Simulation summary

r2SCAN, for the best-conducting or the mean polarisation predicts that monoclinic GeNbS₄ [Pm] has a photon energy at which transitions between bands give an ε2 of 1 for the best-conducting or the mean polarisation of 0.58 eV. r2SCAN, for the best-conducting or the mean polarisation predicts that tetragonal Cs₅Ag₂Cl₄ [I4/mmm] has a photon energy at which transitions between bands give an ε2 of 1 for the best-conducting or the mean polarisation of 0.98 eV and an energy of the lowest plasmon for the best-conducting or the mean polarisation of 2.03 eV. r2SCAN+rVV10, for the best-conducting or the mean polarisation gives WOF2 [C2/m] a photon energy at which transitions between bands give an ε2 of 1 for the best-conducting or the mean polarisation of 4.46 eV and an energy of the lowest plasmon for the best-conducting or the mean polarisation of 3.46 eV. r2SCAN+rVV10, for the best-conducting or the mean polarisation gives hexagonal CsLuCl₃ [P6₃/mmc] a photon energy at which transitions between bands give an ε2 of 1 for the best-conducting or the mean polarisation of 6.64 eV and an energy of the lowest plasmon for the best-conducting or the mean polarisation of 2.40 eV. r2SCAN, for the best-conducting or the mean polarisation predicts that tetragonal Ca₃Cu₂O₄Cl₂ [I4/mmm] has a photon energy at which transitions between bands give an ε2 of 1 for the best-conducting or the mean polarisation of 1.53 eV and an energy of the lowest plasmon for the best-conducting or the mean polarisation of 1.96 eV. r2SCAN+rVV10, for the best-conducting or the mean polarisation predicts that tetragonal KBaBi₂O₆ [I4̄2m] has a photon energy at which transitions between bands give an ε2 of 1 for the best-conducting or the mean polarisation of 2.03 eV and an energy of the lowest plasmon for the best-conducting or the mean polarisation of 1.63 eV. r2SCAN, for the best-conducting or the mean polarisation gives hexagonal SrBi [P6₃/mmc] a photon energy at which transitions between bands give an ε2 of 1 for the best-conducting or the mean polarisation of 1.95 eV and an energy of the lowest plasmon for the best-conducting or the mean polarisation of 3.29 eV.